First-principles data

r²SCAN predicts that MgPd7Sb2As2 [I4/mmm] has a mean Mg Bader volume of 5.4 Å3, a mean Pd Bader volume of 19.0 Å3, a mean Sb Bader volume of 24.6 Å3 and a mean As Bader volume of 20.6 Å3.
r²SCAN gives Y4ZrAl5 [P4/mmm] a mean Y Bader volume of 17.7 Å3, a mean Zr Bader volume of 18.6 Å3 and a mean Al Bader volume of 27.3 Å3.
r²SCAN gives GdAgS2 [P41212] a mean Ag Bader volume of 21.5 Å3, a mean Gd Bader volume of 16.7 Å3 and a mean S Bader volume of 27.5 Å3.
r²SCAN predicts that Rh5AuIn4 [P4/mmm] has a mean Rh Bader volume of 17.3 Å3, a mean Au Bader volume of 17.8 Å3 and a mean In Bader volume of 14.7 Å3.
r2SCAN+rVV10 predicts that SnGe2Te2Se [Cmc21] has a mean Sn Bader volume of 32.8 Å3, a mean Ge Bader volume of 25.2 Å3, a mean Te Bader volume of 41.8 Å3 and a mean Se Bader volume of 33.2 Å3.
r²SCAN predicts that Ni12IrPt3 [P4/mmm] has a mean Ni Bader volume of 10.3 Å3, a mean Ir Bader volume of 16.2 Å3 and a mean Pt Bader volume of 16.7 Å3.
r2SCAN+U+rVV10 gives K4MnBr6 [R-3c] a mean K Bader volume of 21.6 Å3, a mean Mn Bader volume of 12.4 Å3 and a mean Br Bader volume of 40.4 Å3.
r²SCAN gives Gd3TaO7 [P-1] a mean Gd Bader volume of 14.6 Å3, a mean Ta Bader volume of 9.0 Å3 and a mean O Bader volume of 14.1 Å3.
r²SCAN predicts that Zn2Ga [Pnma] has a mean Zn Bader volume of 15.1 Å3 and a mean Ga Bader volume of 17.6 Å3.
r²SCAN gives Ca4Pd3 [C2/c] a mean Ca Bader volume of 16.4 Å3 and a mean Pd Bader volume of 37.6 Å3.
r²SCAN predicts that MgPtAl [P-62m] has a mean Mg Bader volume of 5.9 Å3, a mean Pt Bader volume of 36.9 Å3 and a mean Al Bader volume of 7.5 Å3.
r²SCAN gives Sc2Mn4Ga3C3 [C2/c] a mean Sc Bader volume of 10.3 Å3, a mean Mn Bader volume of 10.3 Å3, a mean Ga Bader volume of 18.1 Å3 and a mean C Bader volume of 11.0 Å3.